Simulation summary

At the a learned potential level, amorphous Te$_{50.8}$Se$_{31.2}$As$_{12}$Ge$_6$ shows a density (d) of 5.046 g/cm3, a number density (ρ$_N$) of 29.549 atoms/nm³ and a ⟨r⟩ of 2.353.
At the r²SCAN+rVV10 level, amorphous Ti54Bi46 oxide (remark: a learned potential made the glass) shows a vibrational specific heat (harmonic, T = 500 K) of 0.416 kJ/(kg K) and a vibrational specific heat (harmonic, T = 600 K) of 0.429 kJ/(kg K).
According to r²SCAN+rVV10, amorphous Ta42Te58 oxide (remark: a learned potential made the glass) has a Cahill-Pohl minimum thermal conductivity at 300 K of 0.63 W/m-K, a Cahill-Pohl minimum thermal conductivity at high temperature of 0.66 W/m-K, a v$_L$ of 3.44 km/s and a transverse elastic wave velocity of 1.94 km/s.
At the DFT (r2SCAN) level, amorphous Si$_{0.88}$Zr$_{0.12}$O$_{0.32}$N$_{1.12}$ (remark: a learned potential made the glass) shows a zero-frequency dielectric constant of 10.459.
At the r²SCAN+rVV10 level, amorphous ZnO-SnO$_2$-In$_2$O$_3$ (molar ratio 65.6:25.1:9.3) (remark: a learned potential made the glass; this method failed its lab check; its conductivities tend to be low) shows a κ$_{AF}$(600 K) of 0.904 W/m-K.
According to DFT (r2SCAN), amorphous Ni$_{50}$B$_{35}$Ta$_{15}$ (remark: a learned potential made the glass) has a vibrational specific heat (harmonic, T = 500 K) of 0.380 kJ/(kg K) and a vibrational specific heat (harmonic, T = 600 K) of 0.390 kJ/(kg K).
At the r²SCAN+rVV10 level, amorphous Hf39Zr36La25 oxide (remark: a learned potential made the glass; this method failed its lab check; its conductivities tend to be low) shows a κ$_{AF}$(100 K) of 0.425 W/m-K, a κ$_{AF}$(150 K) of 0.588 W/m-K, a κ$_{AF}$(200 K) of 0.706 W/m-K, a κ$_{AF}$(250 K) of 0.789 W/m-K, a κ$_{AF}$(400 K) of 0.916 W/m-K and a κ$_{AF}$(500 K) of 0.953 W/m-K.
At the hybrid DFT (HSE06) level, amorphous SiO$_2$-Al$_2$O$_3$ (molar ratio 88.9:11.1) (remark: a learned potential made the glass) shows a theoretical electronic band gap taking tail states into account of 6.080 eV.